First-principles data

1. platinum dioxide [No. 225]: SevenNet-l3i5 (machine-learned potential) volume 9.5 Å³/atom
2. HfMn4Al8 [No. 139]: GGA-PBE volume 14.1 Å³/atom